First-principles data

compound & system & theory & smallest distance between an hydrogen atom and any nickel atom [Å] & additional expansion perpendicular to the boundary plane vs. the clean boundary [Å] \\
\hline
interstitial H at the Σ5 (310)[001] symmetric tilt grain boundary in CsCl-type NiAl & 1.29 solute atoms per nm² & r²SCAN & 1.65 & 0.03 \\